## hexagonal Ag7 Au2 (10-10) [P-62m, no. 189], slab thickness = 20.6 Å
PBEsol results
E_vac − EF: 4.69 eV

## monoclinic Hf1 S4 W1 [P21, no. 4]
r²SCAN results
remark: doubtful: it includes the strain energy of another functional's geometry
enthalpy of formation: -0.92 eV atom⁻¹